Within r²SCAN, BaYZn2Ge2 (space group P6_3/mmc) is found to have a quadrupole coupling size (Ge) of 7.24 MHz and a highest NQR line (Ge) of 1.21 MHz. Pt3Al (space group Pm-3m) was studied in r²SCAN, where its states at the Fermi level equals 0.69 per eV per atom. Within r²SCAN, LiLa2MnSe5 (space group Cmc2_1) is found to have an energy above hull of 4 meV/atom, a cohesive energy of 4.58 eV/atom and a density of 5.70 g/cm³. Within r²SCAN, TaCuSi2 (space group P4/nmm) is found to have an elastic constant (C11) of 315 GPa, an elastic constant (C12) of 143 GPa, an elastic constant (C13) of 116 GPa, an elastic constant (C33) of 264 GPa, an elastic constant (C44) of 129 GPa and an elastic constant (C66) of 141 GPa.